Computed values

With r2SCAN+rVV10, we obtain for tetragonal AlGaAs2(100) [zincblende (110)] grown on hexagonal SrCuAs(10-10) a work of separation of 0.746 J/m², a shortest distance across of 2.28 Å and an interface dipole of 0.665 eV.

Calculations on δ-Ni2Si(100) grown on tetragonal strontium tungstate (112) with r2SCAN+rVV10 (remark: this method failed a lab check: work of separation) yield a work of separation of 1.10 J/m².

Calculations on cubic cobalt monosilicide (110) grown on monoclinic molybdenum dioxide (10-1) with r2SCAN+rVV10 yield a work of separation of 1.54 J/m², a shortest distance across of 1.67 Å and a contact potential of 0.263 eV.

Calculations on monoclinic germanium disulfide (001) grown on rock-salt sodium hydride (100) with r2SCAN+rVV10 yield a work of separation of 0.200 J/m², a shortest distance across of 2.86 Å and an interface dipole of 0.195 eV.

With r2SCAN+rVV10, we obtain for monoclinic xenon tetrafluoride (11-1) grown on rhombohedral SnSb2Te4(0001) a work of separation of 0.205 J/m², a shortest distance across of 3.09 Å and an interface dipole of 0.388 eV.

With r2SCAN+rVV10, we obtain for P63/mmc Ti2InN(0001) on R-3m Bi2Se3(0001) (remark: this method failed a lab check: work of separation) a work of separation of 3.17 J/m².

Calculations on tetragonal Mo3B2(201) grown on cubic cadmium selenide (110) with r2SCAN+rVV10 (remark: this method failed a lab check: work of separation) yield a work of separation of 1.68 J/m².

Calculations on cubic magnesium sulfide (100) grown on tetragonal cadmium tin phosphide (100) with r2SCAN+rVV10 yield a work of separation of 0.280 J/m², a shortest distance across of 2.17 Å and an interface dipole of -0.359 eV.

Calculations on P63/mmc Hf2S(0001) on R-3m KHoS2(10-14), fit 4 with r2SCAN+rVV10 (remark: this method failed a lab check: work of separation) yield a work of separation of 1.23 J/m².

With r2SCAN+rVV10, we obtain for tetragonal PrSF(001) grown on orthorhombic barium titanate (100) a work of separation of 1.06 J/m², a shortest distance across of 2.54 Å and an interface dipole of -0.276 eV.

With r2SCAN+rVV10, we obtain for rock-salt holmium monosulfide (100) grown on orthorhombic ZrPtGe(100) a work of separation of 2.21 J/m², a shortest distance across of 2.50 Å and a contact potential of -1.25 eV.

With r2SCAN+rVV10, we obtain for rhombohedral boron(11-20) grown on cubic indium phosphide (110) a work of separation of 1.70 J/m², a shortest distance across of 1.90 Å and an interface dipole of -0.385 eV.

Calculations on monoclinic zinc tungstate (110) grown on rhombohedral boron(11-20) with r2SCAN+rVV10 yield a work of separation of 2.57 J/m², a shortest distance across of 1.43 Å and an interface dipole of 0.356 eV.

Calculations on Fd-3m Si(100) on Pnma CsPbBr3(010) with r2SCAN+rVV10 yield a work of separation of 0.904 J/m², a shortest distance across of 2.28 Å and an interface dipole of -0.632 eV.

Calculations on the yttrium orthovanadate (110) (zircon structure)–lead(111) interface with r2SCAN+rVV10 (remark: this method failed a lab check: a work of adhesion's change between two substrates) yield a work of separation of 0.360 J/m², a work of adhesion (at most twice the metal's surface energy) of 0.357 J/m² and a contact angle of 103 degrees.

With r2SCAN+rVV10, we obtain for trigonal titanium diselenide (0001) grown on monoclinic barium bismuthate (111), coincidence cell 3 (remark: this method failed a lab check: work of separation) a work of separation of 0.421 J/m².